Simulation summary

| compound | symmetry | system | functional | N(E) within ~0.4 eV of E_F [states/eV per atom] |
|---|---|---|---|---|
| VGe2 | Fmmm | - | DFT-PBEsol | 0.473 |
| Y2HfN3 | I4/mmm | neutral N vacancy (next to 4 Hf and 2 Y), 30-atom cell | DFT-HSE06 | 0.184 |